Calculated properties

According to r2SCAN+SOC, Ir3Rh3Pt2Al8 (Fmm2) (Fmm2 order with 71% unlike pairs) (remark: doubtful: it includes the strain energy of another functional's geometry) has an energy relative to the Fmm2 order with 57% unlike pairs of -5.396 meV/atom.